Simulation summary

DFT-r2SCAN predicts that ErMo₂SbO₉ (#15) has a field gradient Vzz (Sb) of -39.8 ×10²¹ V/m², a field gradient's asymmetry (Sb) of 0.06, a quadrupole coupling size (Sb) of 523 MHz and a highest NQR line (Sb) of 157 MHz.
r²SCAN+U predicts that barium nickel fluoride (BaNiF₆) (#166) has a field gradient Vzz (Ba) of 9.88 ×10²¹ V/m², a field gradient's asymmetry (Ba) of 0.00, a quadrupole coupling size (Ba) of 56.4 MHz, a highest NQR line (Ba) of 28.2 MHz, a field gradient Vzz (Ni) of 0.183 ×10²¹ V/m² and a field gradient's asymmetry (Ni) of 0.00.
DFT-r2SCAN predicts that sodium scandium neptunium sulfide (Na₄ScNp₃S₈) (#166) has a field gradient Vzz (Sc) of 0.144 ×10²¹ V/m², a field gradient's asymmetry (Sc) of 0.00, a quadrupole coupling size (Sc) of 0.764 MHz and a highest NQR line (Sc) of 0.164 MHz.
DFT-r2SCAN predicts that ordered RhIn₀.₅Ga₀.₅ (#123) has a field gradient Vzz (Rh) of -2.10 ×10²¹ V/m², a field gradient's asymmetry (Rh) of 0.97, a field gradient Vzz (In) of -3.56 ×10²¹ V/m², a field gradient's asymmetry (In) of 0.00, a quadrupole coupling size (In) of 66.5 MHz and a highest NQR line (In) of 11.1 MHz.
DFT-r2SCAN gives calcium nickel gold silicide (CaNiAuSi₂) (#119) a field gradient Vzz (Ca) of -0.11 ×10²¹ V/m², a field gradient's asymmetry (Ca) of 0.00, a quadrupole coupling size (Ca) of 0.104 MHz, a highest NQR line (Ca) of 0.022 MHz, a field gradient Vzz (Ni) of 0.17 ×10²¹ V/m² and a field gradient's asymmetry (Ni) of 0.00.
DFT-r2SCAN predicts that yttrium scandium arsenide (YScAs₂) (#166) has a field gradient Vzz (Y) of 0.21 ×10²¹ V/m², a field gradient's asymmetry (Y) of 0.00, a field gradient Vzz (Sc) of -0.03 ×10²¹ V/m², a field gradient Vzz (As) of 0.13 ×10²¹ V/m², a field gradient's asymmetry (As) of 0.00 and a quadrupole coupling size (As) of 1.01 MHz.
DFT-r2SCAN predicts that the Zr-Pd-Zn compound Zr₃Pd₃Zn₂ (#193) has a field gradient Vzz (Zr) of -2.97 ×10²¹ V/m², a field gradient's asymmetry (Zr) of 0.87, a quadrupole coupling size (Zr) of 12.6 MHz, a highest NQR line (Zr) of 3.42 MHz, a field gradient Vzz (Pd) of 2.45 ×10²¹ V/m² and a field gradient's asymmetry (Pd) of 0.75.
DFT-r2SCAN gives SrCe₂Se₂F₄ (#139) a field gradient Vzz (Sr) of -0.89 ×10²¹ V/m², a field gradient's asymmetry (Sr) of 0.20, a quadrupole coupling size (Sr) of 6.57 MHz, a highest NQR line (Sr) of 1.09 MHz, a field gradient Vzz (Se) of -4.47 ×10²¹ V/m² and a field gradient's asymmetry (Se) of 0.08.